Relaxed structures from a DFT study of interstitial O near the interface of amorphous HfO2 on amorphous Al2O3

They can include metastable forms and reference structures, such as a clean host or a free molecule. Learned potentials proposed many of the starting structures, and made any amorphous part.

A periodic cell (Al52Hf40O159, charge +1, net moment 1 μB), relaxed in r2SCAN:
251
Lattice="11 0 0 0 11 0 0 0 23.3476" pbc="T T T"
Al 7.741 5.714 0.009
Al 3.263 7.141 0.001
O 0.711 4.495 0.131
Hf 0.012 6.526 0.191
Hf 1.129 9.448 0.323
Hf 4.652 2.293 0.431
O 9.628 3.072 0.509
O 3.713 5.428 0.506
O 2.361 0.13 0.554
O 7.085 7.236 0.649
Hf 8.123 1.834 0.832
Hf 4.457 9.989 0.958
O 1.693 7.542 1.15
O 10.034 8.243 1.099
Hf 8.021 8.931 1.085
O 4.361 7.839 1.299
O 8.539 10.971 1.502
O 7.456 4.926 1.596
O 0.915 1.92 1.66
Hf 5.278 5.802 1.847
O 6.263 9.821 1.768
O 4.353 1.147 1.996
O 5.014 3.738 1.953
O 10.19 5.704 2.029
Hf 10.995 3.761 2.117
O 0.917 9.695 2.381
O 6.993 1.754 2.631
Hf 2.276 0.689 2.716
O 3.45 9.944 2.697
O 1.593 4.347 3.002
Hf 2.802 8.033 3.028
Hf 10.608 8.115 3.082
O 3.786 6.305 3.232
O 8.364 8.954 3.152
Hf 8.319 5.208 3.367
Hf 7.279 10.861 3.352
O 9.457 3.448 3.517
O 6.524 6.412 3.468
Hf 5.181 2.634 3.667
O 1.165 7.029 3.695
O 3.333 1.835 4.064
O 9.346 6.88 4.199
O 1.121 0.813 4.388
O 6.962 3.901 4.363
O 8.88 0.489 4.454
O 4.408 4.311 4.512
Hf 2.472 5.223 4.499
Hf 7.359 7.863 4.701
O 6.25 9.659 4.684
O 10.715 9.034 4.896
Hf 8.307 2.444 5.022
O 3.084 8.449 4.979
O 6.406 1.444 5.115
Hf 10.64 10.972 5.415
O 1.822 3.544 5.551
Hf 5.671 5.425 5.746
O 7.696 5.931 5.708
O 5.658 7.483 5.836
O 4.059 0.212 5.988
Hf 2.423 1.547 5.962
Hf 4.554 9.231 5.969
O 1.271 6.113 6.082
Hf 10.441 7.166 6.075
O 10.14 1.984 6.178
O 10.059 5.059 6.183
O 8.488 8.529 6.196
O 3.763 6.039 6.447
O 4.269 2.638 6.482
O 1.276 10.991 6.771
O 8.005 3.192 6.877
O 4.433 3.917 6.999
Hf 0.685 4.144 7.076
Hf 5.59 1.116 7.151
O 0.765 8.291 7.347
O 9.791 10.563 7.319
Hf 8.427 5.104 7.511
O 7.623 0.781 7.565
Hf 7.876 9.769 7.56
O 5.829 10.037 7.589
O 6.355 5.282 7.732
Hf 2.366 7.117 7.672
O 1.654 2.398 7.832
O 9.551 6.923 7.869
O 3.647 8.728 7.859
Hf 9.303 1.813 8.042
O 1.639 5.329 8.388
Hf 0.536 10.05 8.392
O 3.897 0.736 8.495
O 10.072 3.741 8.453
O 5.821 2.418 8.761
Hf 5.117 4.312 9.012
O 8.347 9.175 9.343
O 10.574 0.751 9.387
Hf 4.282 9.966 9.42
Hf 2.538 1.77 9.636
O 8.409 5.503 9.587
O 4.234 6.085 9.58
O 3.295 3.676 9.734
O 2.072 10.417 9.711
O 2.022 7.354 9.848
O 8.356 2.465 9.891
Hf 9.433 7.352 9.874
O 10.916 8.795 9.962
O 5.805 8.52 10.11
O 6.018 0.002 10.2
Hf 2.204 5.341 10.331
Hf 9.623 4.114 10.533
Hf 6.529 1.894 10.638
O 0.823 3.89 10.563
O 5.907 3.939 10.839
O 10.542 6.087 11.031
O 3.919 1.425 11.099
Hf 4.653 7.227 11.128
Hf 7.269 9.608 11.055
O 3.596 8.99 11.195
Hf 1.517 8.877 11.316
Hf 10.306 0.701 11.37
O 1.371 1.456 11.449
O 8.431 7.922 11.529
O 8.225 0.42 11.659
O 10.178 2.62 11.948
O 3.207 6.024 12.046
O 8.386 4.477 12.143
O 6.269 6.476 12.109
Al 0.898 3.15 12.172
Al 6.652 4.726 12.185
O 0.033 10.061 12.22
Al 2.919 1.219 12.575
O 6.621 2.182 12.691
Al 10.781 6.278 12.796
O 1.149 7.457 12.84
Al 7.589 7.372 13.035
O 6.87 9.135 13.003
O 0.613 4.729 13.11
O 2.198 10.534 13.212
O 2.27 2.876 13.301
Al 8.216 1.405 13.355
O 4.368 0.647 13.577
O 9.135 6.395 13.618
O 9.894 0.744 13.668
Al 2.762 6.657 13.668
O 6.671 4.598 13.949
O 3.641 8.228 13.925
Al 0.444 10.692 13.954
Al 5.701 1.607 14.114
Al 8.47 4.581 14.059
Al 3.66 10.075 14.23
O 8.754 2.844 14.317
O 7.089 0.524 14.506
O 4.419 5.885 14.468
Al 1.556 4.087 14.656
Al 6.874 9.768 14.675
O 6.806 7.321 14.754
O 0.894 1.22 14.949
Al 10.29 2.128 14.985
Al 4.955 7.554 15.017
O 1.974 5.851 15.069
Al 5.405 4.619 15.155
O 10.878 9.648 15.25
O 5.226 9.518 15.295
O 5.256 2.798 15.375
O 10.895 3.82 15.396
O 8.263 9.202 15.613
O 3.15 10.862 15.746
O 8.478 5.213 15.832
Al 8.239 7.332 15.923
Al 2.268 1.382 16.024
O 2.477 3.227 15.96
O 10.005 7.091 16.245
O 9.664 1.209 16.349
Al 9.344 10.418 16.388
Al 10.289 5.202 16.469
Al 0.082 8.459 16.535
O 4.314 7.351 16.661
Al 2.321 6.274 16.818
O 5.875 4.905 16.886
Al 4.367 10.325 17.002
Al 5.535 2.393 17.154
O 1.655 7.932 17.151
O 7.274 2.861 17.345
Al 7.657 4.669 17.341
O 5.359 0.719 17.384
O 0.775 5.513 17.361
O 7.362 7.188 17.491
Al 8.522 1.656 17.584
O 8.027 10.977 17.623
O 2.531 1.575 17.733
O 10.351 9.683 17.662
Al 2.569 3.411 17.769
Al 5.611 7.628 17.816
O 3.229 5.186 17.907
O 9.628 4.4 17.967
O 5.512 9.339 18.026
O 2.959 10.095 18.17
O 4.441 3.169 18.407
Al 4.939 4.98 18.468
Al 2.135 8.68 18.682
Al 6.839 10.289 18.693
O 1.195 3.539 18.938
Al 0.19 5.03 19.025
O 7.625 5.135 19.073
Al 2.691 0.522 19.233
O 9.12 2.075 19.156
O 5.335 6.591 19.18
Al 7.989 7.002 19.284
Al 10.697 10.385 19.255
O 0.859 0.651 19.52
O 9.704 6.939 19.516
O 7.61 8.889 19.514
Al 8.831 3.865 19.607
O 0.709 9.012 19.689
O 1.115 6.273 19.938
O 3.078 7.916 19.92
O 6.698 0.451 20.106
Al 1.004 2.309 20.193
O 2.756 1.993 20.287
O 5.363 4.445 20.276
Al 3.984 3.213 20.378
Al 0.008 7.576 20.436
O 9.453 10.802 20.408
O 10.292 4.25 20.546
O 3.772 10.645 20.521
Al 8.26 1.298 20.555
Al 2.687 6.307 20.757
O 7.87 3.078 20.913
Al 5.711 6.102 21
O 7.248 6.993 21.015
O 2.976 4.527 21.102
Al 3.958 8.895 21.14
Al 7.219 8.734 21.218
Al 5.266 0.321 21.255
O 5.071 2.252 21.413
O 5.634 9.384 21.568
Al 6.382 3.499 21.66
O 4.298 6.967 21.719
O 0.44 2.391 21.894
O 0.06 8.095 22.152
Al 9.508 10.631 22.152
O 8.438 1.008 22.334
Al 10.335 3.848 22.337
O 6.356 5.105 22.433
O 1.904 6.327 22.394
O 8.363 9.309 22.44
O 9.396 5.519 22.72
O 3.046 8.956 22.757
Al 2.467 4.545 22.872
O 0.039 10.952 22.918
O 5.11 0.404 23.029
O 2.777 2.779 23.216
Al 1.293 1.525 23.274
O 6.59 2.724 23.313

A periodic cell (Al52Hf40O159, charge +1, net moment 1 μB), relaxed in r2SCAN:
251
Lattice="11 0 0 0 11 0 0 0 23.3476" pbc="T T T"
O 0.773 4.519 0.154
Hf 0.075 6.551 0.193
Hf 1.184 9.473 0.323
Hf 4.715 2.369 0.453
O 9.705 3.092 0.54
O 3.77 5.465 0.501
O 2.424 0.157 0.573
O 7.112 7.25 0.649
Hf 8.194 1.861 0.828
Hf 4.523 10.007 0.899
O 1.767 7.551 1.115
O 10.105 8.271 1.113
Hf 8.082 8.944 1.074
O 4.416 7.886 1.256
O 8.606 10.986 1.479
O 7.541 4.975 1.587
O 1.005 1.948 1.71
O 6.327 9.851 1.724
Hf 5.375 5.875 1.816
O 5.119 3.826 1.948
O 4.419 1.284 2.048
O 10.298 5.752 2.058
Hf 0.109 3.799 2.171
O 1.05 9.644 2.386
O 7.089 1.786 2.655
O 3.584 10.027 2.666
Hf 2.389 0.742 2.771
Hf 2.88 8.145 2.979
O 1.717 4.379 3.056
Hf 10.689 8.098 3.1
O 8.412 8.973 3.136
O 3.917 6.414 3.245
Hf 7.363 10.875 3.323
Hf 8.399 5.224 3.357
O 9.546 3.478 3.526
O 6.584 6.438 3.502
Hf 5.263 2.688 3.664
O 1.294 7.065 3.659
O 3.419 1.897 4.168
O 9.385 6.902 4.213
O 1.284 0.62 4.435
O 7.084 3.963 4.368
O 8.934 0.486 4.462
O 4.51 4.338 4.521
Hf 2.584 5.421 4.472
Hf 7.413 7.936 4.711
O 6.296 9.74 4.664
O 3.152 8.554 4.92
O 10.757 9.031 4.905
Hf 8.354 2.451 5.045
O 6.405 1.563 5.176
O 1.074 3.103 5.302
Hf 10.721 10.977 5.455
Hf 5.676 5.571 5.648
O 2.325 3.745 5.764
O 7.694 6.068 5.805
O 5.714 7.604 5.848
O 1.209 6.082 6.012
Hf 4.59 9.291 5.977
O 4.127 0.273 6.094
Hf 2.568 1.615 6.074
Hf 10.388 7.19 6.132
O 10.131 1.935 6.178
O 9.963 5.085 6.192
O 8.536 8.63 6.194
O 3.743 5.961 6.367
O 1.369 0.005 6.858
O 8.031 3.143 6.923
O 4.366 2.84 7.039
Hf 0.555 4.124 7.026
Hf 5.625 1.241 7.189
O 0.802 8.214 7.324
O 9.874 10.548 7.42
Hf 8.337 5.077 7.515
Hf 2.463 6.965 7.55
O 7.685 0.762 7.57
O 6.19 5.058 7.572
Hf 7.889 9.779 7.632
O 5.834 10.079 7.683
O 1.563 2.421 7.836
O 3.613 8.699 7.804
O 9.451 6.95 7.902
Hf 9.387 1.744 8.084
O 10.034 3.769 8.426
O 1.451 5.376 8.39
Hf 0.639 9.944 8.376
O 3.853 0.774 8.679
Hf 4.845 4.02 8.664
O 5.984 2.358 8.956
O 3.962 6.006 9.295
O 10.953 0.78 9.385
O 8.438 9.254 9.433
Hf 4.273 9.885 9.377
Hf 2.197 1.664 9.611
O 8.345 5.442 9.587
O 3.127 3.565 9.687
O 2.118 10.342 9.787
Hf 9.39 7.281 9.904
O 1.925 7.419 9.877
O 8.836 2.154 10.025
O 5.846 8.419 9.992
O 0.017 8.599 9.982
Hf 2.075 5.243 10.287
O 0.763 3.728 10.534
Hf 9.56 4.01 10.536
O 5.811 10.906 10.463
O 5.576 4.014 10.806
Hf 5.607 1.868 10.887
Hf 4.683 7.052 10.88
O 10.561 6.001 10.996
O 3.633 8.793 11.133
Hf 7.251 9.604 11.098
O 3.71 1.548 11.234
Hf 10.162 0.85 11.311
Hf 1.52 8.944 11.432
O 8.39 7.861 11.537
O 1.278 1.428 11.591
O 8.215 0.28 11.797
O 3.165 6.031 11.926
O 10.171 2.693 12.146
O 8.258 4.387 12.078
Al 6.529 4.673 12.103
O 6.212 6.437 12.059
O 10.951 10.117 12.116
Al 0.883 3.156 12.225
Al 2.748 1.214 12.716
O 6.463 2.117 12.711
Al 10.755 6.256 12.767
O 1.097 7.461 12.841
Al 7.516 7.304 13.015
O 6.82 9.067 13.014
O 0.697 4.777 13.063
O 2.136 10.428 13.181
Al 8.111 1.334 13.358
O 2.26 2.902 13.354
O 4.26 0.627 13.608
O 9.092 6.3 13.564
Al 2.736 6.617 13.599
O 9.808 0.721 13.698
O 6.592 4.566 13.893
Al 0.324 10.671 13.885
Al 8.383 4.525 14.011
O 3.553 8.197 13.963
Al 5.61 1.552 14.195
O 8.625 2.792 14.33
Al 3.593 10.014 14.255
O 4.377 5.855 14.428
O 6.997 0.474 14.53
Al 1.536 4.099 14.665
Al 6.827 9.71 14.675
O 6.763 7.278 14.753
O 0.877 1.197 14.864
Al 10.227 2.113 14.918
Al 4.897 7.518 14.998
Al 5.371 4.603 15.14
O 1.963 5.848 15.054
O 10.829 9.628 15.214
O 10.835 3.821 15.307
O 5.171 9.488 15.292
O 5.202 2.786 15.409
O 8.226 9.177 15.616
O 8.435 5.194 15.809
O 3.089 10.835 15.755
Al 8.208 7.304 15.912
Al 2.197 1.358 16.029
O 2.402 3.207 15.978
O 9.981 7.074 16.212
O 9.679 1.21 16.339
Al 10.258 5.185 16.432
Al 9.322 10.413 16.364
Al 0.058 8.447 16.508
O 4.294 7.314 16.656
Al 2.308 6.267 16.797
O 5.854 4.894 16.876
Al 4.337 10.315 17
O 1.632 7.922 17.138
Al 5.523 2.386 17.177
Al 7.638 4.662 17.335
O 0.756 5.49 17.326
O 5.337 0.707 17.379
O 7.261 2.851 17.36
O 7.349 7.18 17.486
Al 8.534 1.661 17.572
O 10.348 9.688 17.637
O 8.016 10.986 17.602
O 2.516 1.559 17.733
Al 2.554 3.397 17.772
Al 5.599 7.619 17.798
O 9.621 4.385 17.945
O 3.21 5.175 17.897
O 5.502 9.331 18.009
O 2.948 10.085 18.179
O 4.428 3.166 18.417
Al 4.921 4.983 18.458
Al 2.12 8.667 18.669
Al 6.826 10.297 18.672
O 1.193 3.534 18.945
Al 0.191 5.028 19.006
O 9.145 2.066 19.143
O 7.636 5.141 19.068
Al 2.698 0.519 19.24
O 5.328 6.591 19.169
Al 10.702 10.388 19.235
Al 7.994 7.008 19.272
O 0.869 0.647 19.541
O 9.709 6.939 19.505
O 7.601 8.9 19.499
Al 8.845 3.861 19.595
O 0.7 9.008 19.67
O 1.124 6.275 19.913
O 3.083 7.928 19.91
O 6.712 0.454 20.1
Al 1.02 2.309 20.209
O 2.773 1.994 20.29
O 5.38 4.454 20.267
Al 4 3.218 20.376
Al 0.013 7.574 20.43
O 9.467 10.796 20.401
Al 8.282 1.296 20.543
O 10.303 4.243 20.548
O 3.814 10.658 20.507
Al 2.7 6.315 20.733
O 7.875 3.071 20.881
Al 5.731 6.111 20.984
O 7.263 7.013 21.009
O 2.999 4.539 21.092
Al 3.986 8.908 21.119
Al 7.238 8.759 21.212
Al 5.289 0.355 21.26
O 5.098 2.275 21.411
Al 6.411 3.514 21.645
O 5.655 9.408 21.609
O 4.328 6.989 21.698
O 0.496 2.412 21.921
O 0.088 8.102 22.142
Al 9.555 10.646 22.148
O 8.496 1.034 22.325
Al 10.392 3.865 22.357
O 6.394 5.122 22.423
O 1.942 6.34 22.373
O 8.402 9.32 22.428
O 9.453 5.536 22.728
O 3.075 8.984 22.73
Al 2.519 4.574 22.872
O 0.083 10.969 22.928
O 5.153 0.469 23.038
O 2.834 2.814 23.229
Al 1.361 1.557 23.309
O 6.658 2.751 23.305
Al 7.791 5.738 23.33
Al 3.302 7.163 23.324

A periodic cell (Al52Hf40O159, charge +2), relaxed in r2SCAN:
251
Lattice="11 0 0 0 11 0 0 0 23.3476" pbc="T T T"
O 0.741 4.482 0.122
Hf 0.061 6.517 0.185
Hf 1.17 9.446 0.307
Hf 4.667 2.291 0.438
O 2.399 0.129 0.522
O 9.65 3.077 0.5
O 3.76 5.401 0.517
O 7.121 7.229 0.635
Hf 8.15 1.845 0.813
Hf 4.506 9.962 0.911
Hf 8.086 8.902 1.048
O 10.079 8.217 1.102
O 1.731 7.555 1.176
O 4.418 7.772 1.318
O 8.575 10.974 1.474
O 0.942 1.895 1.642
O 7.492 4.949 1.576
O 6.311 9.781 1.721
Hf 5.374 5.785 1.811
O 4.393 1.137 2.005
O 5.054 3.74 2.005
O 10.246 5.688 2.032
Hf 0.057 3.74 2.107
O 0.91 9.76 2.349
O 3.467 9.896 2.618
Hf 2.27 0.629 2.684
O 7.042 1.743 2.689
O 1.671 4.342 2.96
Hf 2.946 7.955 3.025
Hf 10.733 8.11 3.069
O 8.425 8.97 3.124
Hf 8.42 5.232 3.322
Hf 7.364 10.823 3.27
O 3.955 6.229 3.35
O 9.513 3.451 3.499
O 6.591 6.432 3.492
Hf 5.204 2.551 3.655
O 1.288 7.008 3.687
O 3.357 1.756 4.077
O 9.411 6.916 4.177
O 1.098 0.786 4.353
O 7.061 3.988 4.353
O 8.83 0.49 4.524
Hf 2.496 5.176 4.521
O 4.432 4.152 4.667
Hf 7.441 7.934 4.7
O 6.3 9.751 4.665
O 3.178 8.523 4.933
O 10.787 9.028 4.879
Hf 8.336 2.478 5.034
O 6.324 1.664 5.287
Hf 10.63 10.966 5.425
O 1.769 3.508 5.495
Hf 5.725 5.556 5.544
O 7.743 6.077 5.755
O 5.702 7.587 5.822
Hf 2.365 1.523 5.912
Hf 4.599 9.328 5.958
O 4.075 0.327 6.113
O 10.213 1.99 6.137
O 10.062 5.083 6.139
O 1.305 6.09 6.061
Hf 10.465 7.181 6.084
O 8.564 8.636 6.177
O 3.811 5.875 6.438
O 4.099 2.888 6.694
O 1.299 10.945 6.731
O 8.109 3.174 6.9
Hf 0.669 4.165 7.044
Hf 5.64 1.214 7.243
O 0.83 8.249 7.324
O 3.71 3.914 7.382
O 9.834 10.612 7.399
O 6.263 5.019 7.457
Hf 8.425 5.103 7.467
O 7.666 0.822 7.6
Hf 2.444 7.074 7.648
Hf 7.893 9.823 7.576
O 5.841 10.134 7.625
O 1.597 2.379 7.791
O 3.672 8.743 7.805
O 9.546 6.931 7.863
Hf 9.405 1.812 8.063
O 10.096 3.812 8.415
O 1.6 5.352 8.391
Hf 0.594 10.007 8.389
O 3.918 0.875 8.655
O 5.893 2.5 8.854
Hf 5.149 4.402 8.998
O 8.341 9.202 9.348
O 10.928 0.841 9.356
Hf 4.262 9.955 9.39
O 8.32 5.458 9.534
O 4.22 6.12 9.516
Hf 2.259 1.771 9.609
O 3.315 3.637 9.687
O 2.123 10.429 9.692
O 2.079 7.377 9.848
Hf 9.423 7.345 9.865
O 10.924 8.761 9.922
O 8.799 2.238 9.984
O 5.777 8.52 10.059
Hf 2.186 5.348 10.318
O 5.9 10.987 10.334
O 0.885 3.789 10.511
Hf 9.585 4.059 10.519
Hf 5.649 1.893 10.841
O 5.732 4.03 10.91
O 10.553 6.053 10.977
Hf 4.61 7.278 11.108
Hf 7.273 9.638 11.075
O 3.764 1.572 11.234
O 3.592 9.046 11.212
Hf 10.194 0.873 11.298
Hf 1.483 8.935 11.352
O 1.323 1.462 11.547
O 8.42 7.912 11.514
O 8.25 0.304 11.757
O 3.196 6.022 12.018
O 10.213 2.735 12.075
O 8.322 4.472 12.098
O 6.225 6.527 12.105
O 10.98 10.152 12.101
Al 0.923 3.2 12.198
Al 6.606 4.788 12.179
Al 2.766 1.221 12.71
O 6.481 2.087 12.685
Al 10.761 6.29 12.755
O 1.112 7.491 12.811
Al 7.57 7.379 13.024
O 6.838 9.12 12.999
O 0.697 4.806 13.061
O 2.132 10.47 13.207
Al 8.127 1.343 13.344
O 2.265 2.914 13.352
O 4.277 0.633 13.601
O 9.116 6.371 13.582
Al 2.733 6.629 13.647
O 9.84 0.759 13.661
O 6.633 4.588 13.93
O 3.607 8.198 13.915
Al 0.349 10.691 13.882
Al 8.433 4.555 14.039
Al 5.629 1.556 14.181
Al 3.599 10.032 14.243
O 8.651 2.81 14.299
O 7.024 0.488 14.532
O 4.39 5.86 14.461
Al 1.536 4.106 14.669
Al 6.835 9.725 14.682
O 6.782 7.324 14.751
O 0.875 1.217 14.884
Al 10.238 2.127 14.918
Al 4.922 7.527 15.009
O 1.954 5.862 15.074
Al 5.382 4.602 15.153
O 10.835 9.644 15.206
O 10.832 3.845 15.307
O 5.176 9.498 15.292
O 5.213 2.787 15.399
O 8.237 9.192 15.618
O 8.448 5.213 15.814
O 3.097 10.839 15.755
Al 8.222 7.322 15.919
Al 2.204 1.362 16.032
O 2.406 3.217 15.98
O 9.992 7.089 16.225
O 9.664 1.22 16.325
Al 10.265 5.204 16.445
Al 9.331 10.423 16.363
Al 0.07 8.463 16.501
O 4.295 7.33 16.661
Al 2.307 6.271 16.819
O 5.857 4.899 16.884
Al 4.344 10.311 16.997
O 1.636 7.928 17.146
Al 5.522 2.382 17.172
O 7.258 2.857 17.35
Al 7.642 4.668 17.334
O 0.756 5.498 17.347
O 5.342 0.704 17.378
O 7.351 7.174 17.488
Al 8.525 1.664 17.565
O 10.354 9.694 17.631
O 8.025 10.985 17.611
O 2.518 1.56 17.736
Al 2.55 3.4 17.773
Al 5.601 7.616 17.806
O 9.609 4.393 17.945
O 3.211 5.177 17.912
O 5.506 9.328 18.013
O 2.957 10.079 18.183
O 4.427 3.161 18.418
Al 4.924 4.976 18.464
Al 2.121 8.667 18.68
Al 6.832 10.289 18.67
O 1.183 3.532 18.942
Al 0.177 5.026 19.015
O 9.119 2.074 19.143
O 7.619 5.133 19.073
Al 2.692 0.509 19.236
O 5.326 6.586 19.179
Al 10.691 10.381 19.231
Al 7.992 6.997 19.272
O 0.861 0.636 19.524
O 9.706 6.928 19.51
O 7.603 8.886 19.499
Al 8.823 3.859 19.595
O 0.692 9.003 19.677
O 1.112 6.256 19.948
O 3.066 7.912 19.93
O 6.697 0.443 20.1
Al 1.006 2.295 20.184
O 2.759 1.98 20.291
O 5.368 4.437 20.277
Al 3.987 3.203 20.373
Al 0.008 7.567 20.431
O 9.452 10.803 20.39
Al 8.261 1.294 20.537
O 10.281 4.245 20.537
O 3.786 10.633 20.529
Al 2.69 6.297 20.753
O 7.865 3.069 20.907
Al 5.726 6.096 20.983
O 7.262 6.992 21.017
O 2.984 4.52 21.103
Al 3.979 8.883 21.132
Al 7.232 8.738 21.205
Al 5.275 0.323 21.252
O 5.074 2.252 21.423
O 5.65 9.379 21.598
Al 6.383 3.498 21.654
O 4.319 6.958 21.714
O 0.453 2.388 21.887
Al 9.536 10.641 22.13
O 0.104 8.083 22.151
O 8.458 1.014 22.327
Al 10.359 3.846 22.321
O 6.37 5.105 22.434
O 1.943 6.32 22.414
O 8.402 9.303 22.417
O 9.439 5.526 22.715
O 3.103 8.935 22.777
Al 2.499 4.532 22.873
O 0.072 10.942 22.893
O 5.142 0.417 23.031
Al 1.318 1.515 23.249
O 2.799 2.77 23.217
O 6.602 2.735 23.328
Al 7.779 5.72 23.313
Al 3.315 7.115 23.345
